Computed values

formula & case & functional & remark & minimum bond distance r$_{min}$(Ge–Ge) [Å] & longest Ge–Ge bond length [Å] & length of the Ge-Zn bond to the adsorbed species [Å] \\
\hline
H-terminated Ge(100)-(2×1) (one H per dimer atom) & surface Ge atom (bonded to 3 Ge, and to Zn of the adsorbate; 0.1 Å above the adsorbate-free surface's top heavy atom) beside the adsorbed product of the step Ge-H* + ZnEt2 → Ge-ZnEt* + C2H6, coverage 0.78 per nm² & r2SCAN+rVV10 & the product may have lower forms & 2.46 & 2.51 & 2.36 \\